With vdW-DF-cx, we obtain for BaMnNiSbAs in C222₁, orthorhombic (remark: doubtful: it includes the strain energy of another functional's geometry) an energy relative to the composition-weighted average of BaMnNiAs₂ and BaMnNiSb₂ in their I-4m2 forms of 10.02 meV per atom.